DFT results

MnEuNaH$_6$ (space group F$\bar{4}$3m)
functional: r2SCAN
magnetic moment at the Eu site: 6.61 μB
magnetic moment at the Mn site: -1.40 μB

Hg$_2$CaCs$_3$Cl$_9$ (space group P$\bar{3}$m1)
functional: r2SCAN+rVV10
convex hull distance ΔE$_{hull}$: 11 meV atom⁻¹
cohesion energy: 3.08 eV per atom
ρ: 4.28 g/cm³
formation energy E$_f$ calculated with spin–orbit coupling (SOC): -1.883 eV per atom

GaCoPt$_2$ (space group I4/mmm)
functional: r2SCAN
bulk resistivity times mean free path along the axis where the product is largest: 18.5 ×10⁻¹⁶ Ω m²
current spin polarization: 66 %

RhCaSi$_2$ (space group Cmcm)
functional: r2SCAN
shortest Rh–Si bond length: 2.36 Å
shortest Ca–Si bond length: 3.12 Å

GaAuFr (space group Cmce)
functional: r2SCAN
optical absorption per unit volume of a small spherical particle in water between 400 and 700 nm: 26 μm²/μm³
optical absorption per unit volume of a small spherical particle in water between 700 and 1350 nm: 8.2 μm²/μm³

TlMo3Se3 (space group P63/m)
functional: r2SCAN
density of states at the Fermi energy: 0.017 per eV per atom

CaEuCN$_2$Br$_2$ (space group Cm)
functional: r2SCAN
second-order elastic constant C$_{11}$: 110 GPa
second-order elastic constant C$_{12}$: 33.2 GPa
second-order elastic constant C$_{13}$: 39.8 GPa
second-order elastic constant C$_{22}$: 61.8 GPa
second-order elastic constant C$_{23}$: 28.2 GPa
second-order elastic constant C$_{33}$: 47.5 GPa

SrMn(SeO$_3$)$_2$ (space group P2$_1$/c)
functional: r2SCAN+U
mean Sr Bader volume: 16.9 Å^3
mean Mn Bader volume: 11.1 Å^3
mean Se Bader volume: 17.4 Å^3
mean O Bader volume: 16.0 Å^3

Au$_2$Ag$_4$Mg (space group P1)
functional: r2SCAN
N(E$_F$) including spin-orbit coupling: 0.27 per eV per atom

AlNiCoNb (space group F$\bar{4}$3m)
functional: r2SCAN
magnetic moment: 0.00 Bohr magnetons per atom

LaPd4CuGa2 (space group R-3m)
functional: r2SCAN
L*: 80
a* coordinate in CIELAB color space: 4
b* coordinate in CIELAB colour space: 8
C* (CIELAB color): 9

K$_2$La$_2$O$_7$B$_2$ (space group P2$_1$/c)
functional: r2SCAN
shortest B–O bond length: 1.36 Å
shortest La–O bond length: 2.37 Å
shortest K–O bond length: 2.67 Å